{"formula": "MoSi2", "sg": "I4/mmm", "case": "C11b structure, in shear on (013) along [100], other stresses relaxed", "xc": "r²SCAN", "interatomic distance of the most elongated Mo-Si neighbor pair at 0% applied shear strain [Å]": 2.605, "interatomic distance of the most elongated Mo-Si neighbor pair at 1.4% applied shear strain [Å]": 2.621, "interatomic distance of the most elongated Mo-Si neighbor pair at 3.5% applied shear strain [Å]": 2.648, "interatomic distance of the most elongated Mo-Si neighbor pair at 7% applied shear strain [Å]": 2.698, "interatomic distance of the most elongated Mo-Si neighbor pair at 10.5% applied shear strain [Å]": 2.754, "interatomic distance of the most elongated Mo-Si neighbor pair at 14% applied shear strain [Å]": 2.820}
{"formula": "gas-phase reaction TiEt(NMe2)3 → TiH(NMe2)3 + C2H4", "xc": "ωB97M(2)//PBE0-D3(BJ)", "remark": "not checked against measurements", "ΔH_298K for the reaction [kJ mol⁻¹]": 117.8}
{"formula": "Si(001)-(2×1):H surface with SB steps of the rebonded type, bare only at the reaction site", "case": "reaction Si2H6(g) → Si2H5* + H* (dissociative adsorption; Si2H5 goes to the Ge atom and H to the Si atom) at two neighbouring rebonded atoms at a step's foot (bare Si and bare Ge), 4.73 nm² cell", "xc": "r²SCAN+rVV10", "zero-point vibrational energy (ZPVE) correction to the barrier height, measured from the adsorbed state [eV]": -0.03, "zero-point vibrational contribution to the energy of the activated complex, relative to the separated reactants [eV]": -0.01, "zero-point energy correction to the adsorption energy before reaction [eV]": 0.02, "ZPE(product) − ZPE(separated reactants) [eV]": 0.04}
{"formula": "gaseous GaMe2(NC4H8)", "case": "NC4H8: pyrrolidino", "xc": "PBE0-D3(BJ)", "dipole moment μ [D]": 0.15, "HOMO energy level [eV]": -6.00, "computed ΔE_HOMO-LUMO [eV]": 5.65, "zero-point vibrational energy (ZPVE) [kJ mol⁻¹]": 500.3, "standard entropy S° at 298 K [J/(mol K)]": 447, "strongest IR band position (harmonic) [cm-1]": 2957}
{"formula": "Hf3Si2", "sg": "P4/mbm", "case": "r2SCAN structure", "xc": "r²SCAN + Boltzmann transport with a constant mean free path", "remark": "not checked against measurements", "orbital magnetoresistance with the field perpendicular to the current (three-axis average, field × mean free path = 100 T nm) [%]": 0.98, "orbital magnetoresistance with the field perpendicular to the current (three-axis average, field × mean free path = 1000 T nm) [%]": 33, "relative resistivity change from orbital motion in a longitudinal magnetic field, averaged over three axes at Bℓ = 100 T nm [%]": 0.51, "relative resistivity change from orbital motion in a longitudinal magnetic field, averaged over three axes at Bℓ = 1000 T nm [%]": 9.5}
{"formula": "the reaction SiClF* → SiF* + Cl* on Si-terminated tetragonal WSi2(112)", "xc": "harmonic transition-state theory on rev-vdW-DF2", "remark": "this method missed its lab check on barriers; the surface itself rearranges", "log10(k_rev/s⁻¹) at 300 °C, per site at unit coverages": 8.2}
{"formula": "amorphous In-Ga-Zn oxide (In:Ga:Zn = 4:1:1)", "case": "In atom (neighbours O at 2.13, 2.17, 2.17, 2.22, 2.24 and 2.38 Å; nearest metal Zn at 2.80 Å; 3.72 Å from the defect) at an O vacancy holding one H (charge 0; as H on metal; the missing O was bonded to 3 In and 1 Zn; nearest metals Zn at 1.6 Å, In at 2.1 Å, In at 2.2 Å, In at 3.6 Å and In at 3.6 Å)", "xc": "HSE06 on r²SCAN geometries", "remark": "not checked against measurements; a learned potential made the glass; this method's Ga and In couplings were 30 to 70% too small in two measured radicals; the isotropic part lacks core polarization; this form is never the stable one in HSE06", "isotropic part of the ¹¹⁵In hyperfine tensor [MHz]": 57.1, "smallest-magnitude eigenvalue of the In-115 hyperfine matrix [MHz]": 54.5, "principal value of A(¹¹⁵In) with the second-largest magnitude [MHz]": 54.9, "principal ¹¹⁵In hyperfine coupling constant of greatest magnitude [MHz]": 62.0}
{"formula": "monoclinic HfZrO4", "sg": "P21, monoclinic", "case": "In incorporated on the Hf sublattice (In(Hf)), an ordered alloy", "xc": "HSE", "remark": "the host's gap may be too narrow; not checked against measurements", "ε(+/-) − Ev [eV]": 0.99, "Ec − ε(+/-) [eV]": 4.75}
{"formula": "B1 MgO", "case": "S incorporated on the O sublattice (S(O)), net spin 0 μB at charge +2 and 1 μB at charge +1", "xc": "r²SCAN", "remark": "the spin is unsure; one charge would lose its carrier to a band; this method missed its lab check", "ε(2+/+) − Ev [eV]": -0.72, "Ec − ε(2+/+) [eV]": 6.41}
{"formula": "bond-breaking step that turns adsorbed CH3CHC into adsorbed CH3CC plus hydrogen adatom on Al/Co-terminated CoAl(110)", "xc": "harmonic transition-state theory on r²SCAN+rVV10//rev-vdW-DF2", "remark": "the same calculation in rev-vdW-DF2 missed its lab check on barriers; the slab's lower magnetic state isn't used", "log10 of the rate constant of the forward reaction in s⁻¹ at 200 °C": 6.8, "log10 of the rate constant of the forward reaction in s⁻¹ at 300 °C": 8.0, "log10 of the rate constant of the forward reaction in s⁻¹ at 400 °C": 8.9, "log10(k_rev/s⁻¹) at 300 °C, per site at unit coverages": 4.2}
{"formula": "amorphous indium gallium zinc oxide with an atomic ratio of In:Ga:Zn = 1:3:6", "case": "O atom (bonded to 2 Ga and 1 Zn at 1.84 to 1.97 Å), defect-free, quenched sample 3", "xc": "HSE06 on r²SCAN geometries", "remark": "such values missed their lab check; a learned potential made the glass", "¹⁷O quadrupole coupling C_Q (eQV_zz/h) [MHz]": 5.50}
{"formula": "clean Cu(111)", "case": "Br atom (in BBr2; bonded to B) of reacted BBr3 (split into BBr2 (on Cu) and Br (on Cu)), coverage 1.14 per nm²", "xc": "RPBE ΔSCF on r²SCAN+rVV10 geometries", "remark": "its lab check passed, but had no case like this; other products may be lower", "binding energy Eb of the bromine 3d5/2 level with respect to the Fermi energy after calibration to one experimental line [eV]": 69.29}
{"formula": "clean Si(111)-2×2 with adatoms", "case": "band of the twist of SiH2 bonded to C and Si (mixed with the rock of CH3 bonded to Si; one mode per cell) at the reacting site after the step SiH3CH3(g) → SiH2CH3* + H* (at an adatom and the nearest rest atom (bare Si and bare Si)), 1.5 nm² cell", "xc": "GGA-PBEsol", "remark": "not checked against measurements; the product may have lower forms; rough, from few k-points", "in-plane infrared intensity Ix + Iy per cell [km/mol]": 2.0}
{"formula": "β-Si3N4", "case": "C–P defect pair (C(Si)–P(Si)), charge 0, C1 symmetry, local vibrational mode: the highest of 4, mainly a stretch of N-P", "xc": "r²SCAN", "vibrational frequency in the harmonic approximation [cm-1]": 1302, "harmonic frequency ω with nitrogen-15 substituted for one nitrogen-14 atom at a distance of 1.54 Å from the defect's phosphorus [cm-1]": 1269}
{"formula": "MoH_ads → Mo_ads + H_ads on the (110) surface of molybdenum", "xc": "rev-vdW-DF2", "length of the breaking Mo-H bond in the transition state [Å]": 2.65, "modulus of the imaginary harmonic frequency of the transition structure on a rigid slab [cm-1]": 285, "transition-state net Bader charge of the adsorbate [e]": -0.45, "ZPE(TS) − ZPE(reactant state) [eV]": -0.03}
{"formula": "gas-phase dissociative ionization e⁻ + Zr(NMe2)2 → Zr(NMe2)⁺ (rearranged) + NMe2 + 2 e⁻", "xc": "B2GP-PLYP-D3(BJ)//ωB97X-D3(BJ)", "remark": "not checked against measurements; a ground state's spin is unsure", "0 K thermochemical threshold energy [eV]": 9.52}